Calculated properties

When a (001) slab of ZrPtGa2 in No. 62 (4.9 Å thick layer) is calculated with vdW-DF3-opt2, the work function Φ is 4.62 eV.
When a neutral missing Mn atom (v_Mn) in Mn2FeGa in No. 225 (supercell size: 32 atoms) is calculated with GGA-PBEsol, the electronic DOS in a window of about ±0.4 eV centered on the Fermi energy is 1.087 states/eV per atom, the spin polarization around the Fermi energy is 27.86 %, the cell spin magnetic moment is 50.31 μB and the maximum local spin moment is 2.540 μB.
We ran vdW-DF3-opt1 on TaMo2 in P4/mmm (remark: doubtful: it includes the strain energy of another functional's geometry) and found that its formation energy from the elements is -0.15 eV per atom.
When a (100) slab of YNi2Al2 in No. 139 (8.1 Å thick layer) is calculated with GGA-PBEsol, the surface formation energy is 1.63 J/m2.
We ran GGA-PBEsol on Hf2Ta3Nb2C7 in No. 107 and found that its electronic DOS in a window of about ±0.4 eV centered on the Fermi energy is 0.301 states/eV per atom, its G_Hill is 219.4 GPa, its Young's modulus E in the Hill approximation is 532.2 GPa, its elastic modulus C11 is 589.7 GPa, its elastic modulus C12 is 224.6 GPa and its elastic modulus C13 is 113.1 GPa.
When Nb2WSe2S4 in No. 8 is calculated with DFT-LDA, the electronic DOS in a window of about ±0.4 eV centered on the Fermi energy is 0.350 states/eV per atom.
We ran r²SCAN on Sc at the Ca position (Sc_Ca) in CaV2O5 in No. 11 (1 in every 4 substituted) and found that its a-axis length is 4.853 Å, its cell length b is 3.522 Å, its c-axis lattice parameter is 11.35 Å, its mean distance between the dopant and its 8 nearest neighbours is 2.288 Å and its volume change per atom is -2.553 %.
When Cl at the Se position (Cl_Se) in cinnabar-type HgSe (1 in every 12 substituted) is calculated with vdW-DF (remark: doubtful: it includes the strain energy of another functional's geometry), the energy of substitution is -0.36 eV.